1. the reaction (Cp)* → CHCHCHCHCH* on Ni/Si-terminated NiSi(111): optB88-vdW//rev-vdW-DF2 (remark: not checked against measurements) reaction energy for separately adsorbed reactants and products 0.39 eV
2. reaction between surface-bound MoO(OH)Cl2 and one hydrogen adatom that leaves MoOCl2 and H2O adsorbed on the Si-terminated (10-11) face of hexagonal MoSi2: r2SCAN+rVV10//rev-vdW-DF2 (remark: this method puts whole depositions too far uphill) reaction energy for separately adsorbed reactants and products 0.48 eV
3. the reaction HBr* + O* → OH* + Br* on Si-terminated Mo5Si3(110): RPBE//rev-vdW-DF2 (remark: not checked against measurements) reaction energy for separately adsorbed reactants and products -1.23 eV
4. bare Ru(0001) slab, reaction C4H9S* + H2O → BuSH + OH* at a full inhibitor layer of butanethiol (bound by BuSH → C4H9S* + ½ H2; 5.7 per nm²), 1.57 nm² of surface per supercell: RPBE//r2SCAN+rVV10 (remark: r2SCAN+rVV10 missed its lab check on layers' densities and losses) energy of the adsorbed products relative to the separated reactants 1.74 eV, ΔE, separated reactants → separated products 0.39 eV, reaction energy including product desorption, relative to the separated reactants, with the surface annealed 0.05 eV, by-product desorption energy -1.34 eV
5. ligand-elimination step MoH* + H* → Mo* + H2* on Mo(110): r2SCAN+rVV10//rev-vdW-DF2 (remark: this method puts whole depositions too far uphill) reaction energy for separately adsorbed reactants and products 0.96 eV
6. bare Cu(111) slab, reaction Ru(chd)(CO)3 → Ru(chd)(CO)2* + CO* (Ru(chd)(CO)3 = tricarbonyl(1,3-cyclohexadiene)ruthenium), 0.88 nm² of surface per supercell: optB88-vdW//r2SCAN+rVV10 (remark: not checked against measurements) energy of the adsorbed products relative to the separated reactants -1.22 eV
7. surface reaction TaNF4(ads) → TaF4(ads) + N(ads) on ε-TaN(10-11) with N termination: optB88-vdW//rev-vdW-DF2 (remark: this method puts whole depositions too far uphill) reaction energy for separately adsorbed reactants and products 0.40 eV
8. loss of the CH3C(O)CHC(CH2)O ligand from adsorbed Rh(CH3C(O)CHC(CH2)O)(CO)2, giving Rh(CO)2* + CH3C(O)CHC(CH2)O*, on Rh(111): rev-vdW-DF2 (remark: this method puts whole depositions too far uphill) reaction energy for separately adsorbed reactants and products 0.36 eV
9. amorphous Si3N4 with 4.3 NH2 and 4.3 NH per nm², carrying the product of N-H* + Ru(C6H6)(chd) → N-Ru(C6H6)(chd·H)*, reaction Ru(C6H6)(chd·H)* + H2 → RuH(C6H6)* + chd·H2, 1.16 nm² cell: ωB97M-V//r2SCAN+rVV10 (remark: not checked against measurements; its edge-sharing tetrahedra may be unusually reactive; one patch of a glass that a learned potential made; other bonds change too; the precursor's own reaction is doubtful; the slab has a lower form) energy of the adsorbed products relative to the separated reactants -0.49 eV, ΔE, separated reactants → separated products 1.63 eV, by-product desorption energy 2.12 eV
10. surface decomposition of Ni(CH2CHCH2)* to Ni(CH2CHCH)* + H* on the Si termination of NiSi2(111): rev-vdW-DF2 (remark: this method puts whole depositions too far uphill) reaction energy for separately adsorbed reactants and products 0.88 eV
11. AlN(0001) with 3/4 ML NH2 and 1/4 ML NH3 on the top-layer Al atoms, reaction N-H* + MoOCl4 → N-MoOCl3* + HCl, 1.00 nm² of surface per supercell: rev-vdW-DF2//r2SCAN+rVV10 (remark: not checked against measurements; other bonds change too; the adsorbed by-product has given its proton to another atom; the polar slab has an unscreened field) energy of the adsorbed products relative to the separated reactants -1.00 eV, by-product desorption energy 0.47 eV
12. bare (100) face of TiN, reaction RuO4 → RuO3* + O* at a full inhibitor layer of isopropanol (bound by iPrOH → C3H7O* + ½ H2; 5.0 per nm²), 1.78 nm² of surface per supercell: rev-vdW-DF2//r2SCAN+rVV10 (remark: not checked against measurements; other bonds change too) energy of the adsorbed products relative to the separated reactants -3.13 eV
13. Al(CH3CH(CH2)CH3)3* + TiCl4* → Al(CH3CH(CH2)CH3)3Cl* + TiCl3* on the Al-terminated Al3Ti(110) surface: r2SCAN+rVV10//rev-vdW-DF2 (remark: this method puts whole depositions too far uphill; may include the slab's own magnetism) reaction energy for separately adsorbed reactants and products 0.27 eV
14. SiCl3CH3* fragmentation step giving CH3* + SiCl3* on an W(110) slab: RPBE//rev-vdW-DF2 (remark: not checked against measurements) reaction energy for separately adsorbed reactants and products -1.30 eV
15. reaction of adsorbed SiH4 with adsorbed Br to form adsorbed SiH3 and adsorbed HBr on the Si-terminated (10-12) facet of NbSi2: r2SCAN+rVV10//rev-vdW-DF2 (remark: not checked against measurements) reaction energy for separately adsorbed reactants and products 1.33 eV
16. AlCl* + H* → Al* + HCl* on the Ir(111) surface: rev-vdW-DF2 (remark: this method puts whole depositions too far uphill) reaction energy for separately adsorbed reactants and products 2.15 eV
17. bare Pt(111), reaction MoOCl4 → MoOCl3* + Cl*, 1.07 nm² cell: r2SCAN+rVV10 (remark: not checked against measurements; its electronic state is in doubt) energy of the adsorbed products relative to the separated reactants -2.96 eV
18. surface reaction CH3CCHCCH3_ads → CH3CCHCCH2_ads + H_ads on Al3Sc(111), Al/Sc termination: optB88-vdW//rev-vdW-DF2 (remark: not checked against measurements) reaction energy for separately adsorbed reactants and products 0.40 eV
19. otherwise H-saturated Si(001)(2×1) containing rebonded SB steps, reaction SiH3* + H* → SiH2* + H2(g) (elimination from an adsorbed fragment; the group's H leaves with the other site's H) at two neighbouring rebonded atoms at a step's foot (Si-SiH3 and Si-H), slab model with a 4.73 nm² lateral cell: r2SCAN+rVV10 (remark: not checked against measurements) energy of reaction to the separated products 1.23 eV, ΔE_rxn (adsorbed products, before desorption) 1.17 eV, product desorption energy 0.06 eV
20. the reaction Al(C2H5)(Cp)* → Al(Cp)* + C2H5* on Al/Co-terminated CoAl(110): RPBE//rev-vdW-DF2 (remark: this method puts whole depositions too far uphill) reaction energy for separately adsorbed reactants and products -0.08 eV
21. Co(0001)-mediated dissociation CoO(Me-amd)_ad → Co(Me-amd)_ad + O_ad, Me-amd: N,N'-dimethylacetamidinate: r2SCAN+rVV10//rev-vdW-DF2 (remark: this method puts whole depositions too far uphill) reaction energy for separately adsorbed reactants and products 0.34 eV
22. Mo(NH2)Br(a) + H(a) → Mo(NH2)(a) + HBr(a) step on a β-Mo2N(001) slab with both Mo and N in the terminating layer: r2SCAN+rVV10//rev-vdW-DF2 (remark: this method puts whole depositions too far uphill; the program warned about an electronic state) reaction energy for separately adsorbed reactants and products 2.76 eV
23. CCHCC* → CHC* + C2* on Al/Ir-terminated IrAl(110): optB88-vdW//rev-vdW-DF2 (remark: not checked against measurements) reaction energy for separately adsorbed reactants and products -0.18 eV
24. SiH2F(ads) → SiHF(ads) + H(ads) on C54-TiSi2(131) (Si/Ti termination, a < b < c): rev-vdW-DF2 (remark: not checked against measurements) reaction energy for separately adsorbed reactants and products 0.11 eV
25. OH-terminated amorphous SiO2 (4.1 OH nm⁻²), reaction O-H* + HfCp(NMe2)3 → O-Hf(NMe2)3* + CpH (HfCp(NMe2)3 = (cyclopentadienyl)tris(dimethylamido)hafnium), 1.45 nm² of surface per supercell: rev-vdW-DF2//r2SCAN+rVV10 (remark: not checked against measurements; includes a surface proton's move; one patch of a glass that a learned potential made; the slab has a lower form) energy of the adsorbed products relative to the separated reactants -0.95 eV, ΔE, separated reactants → separated products -0.65 eV, by-product desorption energy 0.30 eV
26. conversion of cyclo[C(CH2CH3)(SiCl2)CHCHCHCH]* to cyclo[C(CH2CH3)(SiCl)CHCHCHCH]* + Cl* over IrSi(011) (Si-terminated, axes chosen so that b < a < c): RPBE//rev-vdW-DF2 (remark: not checked against measurements) reaction energy for separately adsorbed reactants and products -0.21 eV
27. OH-terminated amorphous Al2O3 (7.2 OH nm⁻²), reaction [C2F3O2]* + MoO2Cl2 → Cl* + [C2F3O2]MoO2Cl* at a full inhibitor layer of CF3COOH (bound by CF3COOH + OH* → C2O2F3* + H2O; 3.6 per nm²), less one molecule per cell,, 1.11 nm² of surface per supercell: r2SCAN+rVV10 (remark: not checked against measurements; in the adsorbed product the ligand only bridges to the surface; one patch of a glass that a learned potential made; the slab has a lower form) energy of the adsorbed products relative to the separated reactants 0.25 eV
28. dissociation of adsorbed SiFCH3 into adsorbed SiCH3 and F on the Co/Si-terminated CoSi(100) surface: RPBE//rev-vdW-DF2 (remark: not checked against measurements) reaction energy for separately adsorbed reactants and products 0.33 eV
29. amorphous WO3 slab with a surface OH density of 4.1 per nm², modeling the native oxide on tungsten, reaction O-H* + MoOF4 → O-MoOF3* + HF, 1.46 nm² of surface per supercell: r2SCAN+rVV10 (remark: not checked against measurements; one patch of a glass that a learned potential made) energy of the adsorbed products relative to the separated reactants -0.66 eV, ΔE, separated reactants → separated products 0.41 eV, reaction energy including product desorption, relative to the separated reactants, with the surface annealed -0.16 eV, by-product desorption energy 1.07 eV
30. the reaction SiCl4* → SiCl3* + Cl* on Si-terminated Mo3Si(110): optB88-vdW//rev-vdW-DF2 (remark: not checked against measurements) reaction energy for separately adsorbed reactants and products -1.14 eV
31. a-SiBCN (8 at.% H, Si28B24N54C8H10 supercell), reaction Si-C + H2O → Si-OH + H-C of one molecule with one Si-C bond, at one 1.97 Å bond picked for a low product, with the attacked Si bonded to 3 N and 1 C, and the leaving C to 4 Si at angles of 94°, 115° and 116° to the bond: r2SCAN on r2SCAN+rVV10 geometries (remark: the same calculation in r2SCAN+rVV10 missed its lab check on reaction energies; the glass is a bond-switching model; other bonds change too; this glass's gap and easiest reactions may be those of defects; the molecule splits at another bond first) reaction energy relative to the gas-phase molecule and the pristine glass (negative = exothermic) -1.38 eV
32. AlCl3* → AlCl2* + Cl* on the Al-terminated θ-CuAl2(001) surface: optB88-vdW//rev-vdW-DF2 (remark: this method puts whole depositions too far uphill) reaction energy for separately adsorbed reactants and products 0.01 eV